Calculated properties

- Ag4 O24 Sr15 (P2): r²SCAN volume 15 Å³/atom